First-principles data

## Cl₆LiMnW in P312
r2SCAN results
r²SCAN-calculated μ_0M_s: 0.11 T

## AlO₈Ta₃ in Cmmm
r2SCAN results
formation energy per atom: -3.01 eV atom⁻¹

## KO₆OsW in Ima2
r2SCAN+rVV10 results
crystallographic density Dx: 6.34 g/cm^3
energy above the convex hull of competing phases: 33 meV atom⁻¹
cohesion energy: 5.78 eV atom⁻¹

## cubic Rb3Sb in Fm-3m
diffusion Monte Carlo on cohesion (with LDA's fixed nodes, against r2SCAN+rVV10) results
cohesive energy correction ΔE_coh from diffusion quantum Monte Carlo: -0.08 eV atom⁻¹

## C₂CaNNa in Pm
r2SCAN results
crystallographic density Dx: 2.48 g/cm^3
cohesion energy: 5.05 eV atom⁻¹

## AgF₆LuPb in Imm2
HSE06 results
magnetic moment: 0.00 μB/atom

## F₆TcV in Fm-3m
r2SCAN+U results
site magnetic moment (max.): 2.09 μB
net magnetization: 0.00 T
energy gain of the FM state over the most stable alternative spin configuration: -234 meV per magnetic atom

## Ca₃PbSe₄ in Pm-3m
HSE06 results
calculated energy band gap: 1.48 eV

## La2Pt2In in P4/mbm
the RPA on formation and cohesion (on PBEsol's orbitals) results
remark: from fcc In
E_f (RPA): -1.01 eV atom⁻¹

## Zr3Bi in I-4
r2SCAN results
crystallographic density Dx: 8.29 g/cm^3
energy above the convex hull of competing phases: -12 meV atom⁻¹
cohesion energy: 5.16 eV atom⁻¹
density of states at the Fermi energy: 0.59 per eV per atom

## Li2PtSn in F-43m
r2SCAN results
average volume per atom: 15.7 Å3/atom

## B2 BeCu
r2SCAN+rVV10 results
crystallographic density Dx: 6.35 g/cm^3
energy above the convex hull of competing phases: -1 meV atom⁻¹
cohesion energy: 4.12 eV atom⁻¹
density of states at the Fermi energy: 0.23 per eV per atom